amorphous HfO2 on amorphous SiO2, added O atom (bonded to 1 Si at 1.62 Å and 2 Hf at 2.14 to 2.30 Å; 0.3 Å into the amorphous SiO2 from the interface) at interstitial O (charge -2; 0.3 Å into the amorphous SiO2 from the interface) in a stack
functional: HSE06
remark: one small model of the interface; includes a wider rearrangement of the stack; atoms move off their sites
q_O (IAO, ground state): -0.88 e